Computed values

Task: estimate the HSE06@PBE result for zinc-blende BeSe (F-43m) (at 3 GPa).
Answer: calculated minimum direct band gap 5.699 eV
Experimentally, BeSe (zincblende, F-43m) at ambient pressure has a smallest direct gap of 5.5 eV (direct gap at zone centre).